Within PBEsol+SOC, TiIr4Cu (space group F-43m) is found to have a N(E) within ~0.2 eV of EF of 1.075 states/eV per atom.
Rb2NaCrI6 (space group P-3m1, #164) was studied in SevenNet-l3i5 (machine-learned potential), where its elastic stiffness constant C44 equals 1.43 GPa and its νH equals 0.284.
Within PET-MAD-S 1.6 (machine-learned potential), Mg2Sn2P3As (space group C2, #5) is found to have a formation enthalpy of -0.4 eV/atom.
Within revTPSS, CoNiAl3 (space group Imm2) (+1% biaxial strain in the (100) plane) is found to have a N(E) within ~0.2 eV of EF of 0.622 states/eV per atom.
Within SevenNet-l3i5 (machine-learned potential), Rh5Pt4 (space group I4/mmm, #139) (ε = +1.5% along [110], all other strain components zero) is found to have a strain energy per atom of 3.125 meV per atom and a uniaxial tensile stress (negative in compression) of 4.394 GPa.
Within PBEsol, Cu3IrGa8 (space group Pm-3m) is found to have a longitudinal wave speed cL in a polycrystal of 4.183 km/s, a polycrystalline shear wave velocity of 1.961 km/s and a θD from elastic constants of 260.6 K.
C28H12F4N4O2S2 (space group P-1, #2) (under 3 GPa pressure) was studied in r²SCAN+D3(BJ), where its lowest Γ-point phonon frequency excluding acoustic modes (imaginary reported as negative) equals 61.26 cm^-1.
Within PBEsol, WTa2Mo2C5 (space group R3m, #160) is found to have a formation enthalpy of -0.2 eV/atom.
LiScTe2 (space group Pmma, #51) was studied in M06-SX (remark: doubtful: it includes the strain energy of another functional's geometry), where its energy per atom referenced to the P-3m1 atomic arrangement equals 71.74 meV per atom.
Within RPA@PBEsol, NbCr3CN3 (space group P3m1, #156) (remark: doubtful: it includes the strain energy of another functional's geometry) is found to have a formation enthalpy of -0.4 eV/atom.
TaCoSe5 (space group Cmcm, #63) was studied in PBEsol+DMFT, where its largest long-lived d-shell local moment in the paramagnetic state equals 0.255 μ_B, its maximum short-time (τ = 0) d-shell moment equals 1.377 μ_B and its mass enhancement m*/m equals 1.176.
Within rVV10, C2H6Zn (space group P2_1/c, #14) (under 3 GPa pressure) (remark: doubtful) is found to have a directional harmonic mean hole mass ⟨1/mh*⟩⁻¹ of 1.687 m₀.
Within PBEsol, HfWSiGe (space group P2_1/m, #11) is found to have a N(E) within ~0.2 eV of EF of 0.428 states/eV per atom.
Within LDA, MnFeCoNi (space group I-4m2) is found to have a bulk modulus B0 of 273 GPa.
Ag3GeF7 (space group R3m, #160) (-3% uniaxial deformation along [11-20]) was studied in HSE06, where its theoretical band gap equals 2.6 eV.
InGaS3 (space group P6_1, #169) (-3% uniaxial deformation along [0001]) was studied in PET-OMat-S (machine-learned potential), where its strain energy per atom equals 3.068 meV per atom and its uniaxial tensile stress (negative in compression) equals -1.311 GPa.
Within SevenNet-l3i5 (machine-learned potential), SnGe4O5 (space group C2/m, #12) (remark: doubtful: it relaxed to a cell whose proportions differ from the given one's by over 8%) is found to have a bulk modulus B0 of 38 GPa.
Co2Pt2Ni3 (space group C2/m, #12) (+1.6% uniaxial deformation along [010]) was studied in PET-OMat-S (machine-learned potential), where its strain energy per atom equals 1.404 meV per atom and its uniaxial tensile stress (negative in compression) equals 2.295 GPa.
Within r²SCAN, Sc2Au2Zn3 (space group C2/m, #12) (+1.2% (100) biaxial strain) is found to have a N(E) within ~0.2 eV of EF of 0.464 states/eV per atom, a strain energy per atom of 2.033 meV per atom and an average of the two in-plane principal stresses (tension taken as positive) of 1.565 GPa.
Experiment gives unstrained Mn4N (Pm-3m) a saturation moment per atom of 0.2 μB (0 K). Within r²SCAN, Mn4N (tetramanganese nitride) (space group Pm-3m, #221) (+1.5% (110) biaxial strain) is found to have a net magnetic moment μ of 2.8 μ_B/atom.
Within r²SCAN, C15 LaFe2 (space group Fd-3m) is found to have a net magnetic moment μ of 1.4 μ_B/atom.
Within HSE06, Sc4Ag2CuAl (space group R-3m, #166) (remark: without LO-TO splitting) is found to have an ω_max(Γ) of 282 cm^-1.
Within r²SCAN, Ir4AgCu (space group Amm2) (-2.4% uniaxial strain along [010]) is found to have a cell length a of 4.517 Å, a cell length b of 7.852 Å, a lattice constant c of 4.787 Å, a calculated density of 18.39 g/cm³, an avg. NN distance rNN of 2.578 Å and a minimum first-shell coordination distance d_min of Ag of 2.643 Å.
Within HSE06, Ti3InN (space group Pm-3m, #221) (-2.4% uniaxial deformation along [001]) is found to have a mean atomic volume of 14 Å³/atom.